DFT results

Cd1 O6 Sn2 Zn1 in R3 was studied in rSCAN (remark: doubtful: it includes the strain energy of another functional's geometry), where its energy of mixing from CdSnO3 and ZnSnO3 in the R-3 structure equals 10.25 meV/atom.